Computed values

Within DFT (PBEsol), HoCoC in P4₂/mmc (external pressure of 5 GPa) is found to have a cell length a of 3.547 Å, a c lattice constant of 6.645 Å, a density ρ of 9.372 g/cc, an average nearest-neighbour interatomic distance of 1.992 Å, a shortest center-to-vertex distance in the Co coordination polyhedron of 1.773 Å and a maximum first-shell Co–neighbour separation r_max of 1.773 Å.

Within HSE12s, Pd₅NiGe₄ in Pm (-1.5% axial strain in the [100] direction) is found to have a DOS within ~0.2 eV of EF of 0.145 states/eV per atom, an E_strain of 1.136 meV per atom and a uniaxial stress σ (positive in tension) of -1.341 GPa.

Within v2-sregTM, Hf₃ZrCN₂ in R3m (+4.5% axial strain in the [112̄0] direction) is found to have a DOS within ~0.2 eV of EF of 0.382 states/eV per atom.

BaPtSi3 in I4mm (-3% biaxial strain in the (001) plane) was studied in r2SCAN meta-GGA (remark: without LO-TO splitting), where its maximum zone-center phonon frequency (no LO-TO splitting) equals 353 cm^-1.

Experimentally, BaTiO3 (P4mm) has a smallest direct gap of 3.13 eV (tetragonal, single crystal, 298 K, from k^2 extrapolation, optical absorption edge). tetragonal BaTiO₃ was studied in HSE06 hybrid DFT, where its computed direct band gap equals 3.692 eV.

C6H8Cl2N2Pd in P2/c was studied in BEEF-vdW, where its reciprocal of the direction-averaged inverse hole effective mass equals 1.196 m0.

AgZnIn₂ in R3̄m (under biaxial strain of +1.2% in the (0001) plane) was studied in r2SCAN meta-GGA (remark: doubtful), where its average vF equals 9.833 10⁵ m/s.

CrCo₂Te₄ in C2/m (at the lattice parameters of CrRh₂Te₄) was studied in r2SCAN meta-GGA, where its computed Eg equals 0.00 eV.

Within DFT (PBEsol), Co2Ni3PtSn6 in Pm is found to have an enthalpy of formation of -0.10 eV per atom.

Within vdW-DF-cx, Zr₃Rh₂Cu in P4/mmm is found to have a DOS within ~0.2 eV of EF of 0.812 states/eV per atom.

Within r2SCAN meta-GGA, cubic NaNbO₃ (external pressure of 2 GPa) (remark: doubtful) is found to have a conduction-band effective mass of 0.42 m0.

NiAgPd₃Al in P6̄m2 was studied in DFT (PBEsol), where its V/N equals 14.2 A^3/atom.

Zr₂Fe₂GeSb in I4̄2d (ferromagnetic) was studied in DFT (PBEsol), where its enthalpy of formation equals -0.39 eV per atom.

Within HSE06 hybrid DFT, Nb₂SSeTe₂ in P3m1 (ordered P3m1 structure with 20% unlike-atom pairs) is found to have a computed Eg of 0.00 eV.

Within r2SCAN meta-GGA, MgAg₂TeSe₄ in Imma is found to have a maximum first-shell Se–neighbour separation r_max of 2.887 Å.

Mn₃Ni in I4/mmm was studied in DFT-LDA, where its net magnetic moment μ equals 0.24 μB per atom.

Within r²SCAN+D3(BJ), C16H6Cl2N4 in P21/c is found to have a conduction-band effective mass of 2.51 m0.

Within DFT-LDA, Sr₂PtGe in R3m (remark: doubtful) is found to have an average vF of 3.250 10⁵ m/s.

K₂AlF₆ in P3̄m1 (external pressure of 10 GPa) was studied in OFR2, where its V/N equals 11.3 A^3/atom.

Within HSE06 hybrid DFT, KTlAu2I4 in I222 (-3.6% biaxial strain in the (010) plane) (remark: doubtful: two programs disagree under PBEsol) is found to have a reciprocal of the direction-averaged inverse hole effective mass of 1.585 m0.

WS₃ in Pbcn was studied in rev-vdW-DF2, where its V/N equals 24.2 A^3/atom.

Within r²SCAN-L, MnTeS₂ in R3̄m ((0001) biaxial strain, ε∥ = +2%, ε⊥ = 0) is found to have a DOS within ~0.2 eV of EF of 0.854 states/eV per atom, an average vF of 3.436 10⁵ m/s, an electron spin polarization in an energy window around EF of -28.66 % and a maximum local spin moment of 2.291 Bohr magnetons.

TaW₂Pb in Ama2 was studied in HSE06 hybrid DFT, where its DOS within ~0.2 eV of EF equals 0.368 states/eV per atom.

D019 Fe₃Ga (under biaxial strain of -2% in the (0001) plane) was studied in DFT (PBEsol), where its cell length a equals 4.992 Å, its c lattice constant equals 4.158 Å, its density ρ equals 8.782 g/cc, its average nearest-neighbour interatomic distance equals 2.430 Å, its shortest center-to-vertex distance in the Ga coordination polyhedron equals 2.496 Å and its maximum first-shell Ga–neighbour separation r_max equals 2.559 Å.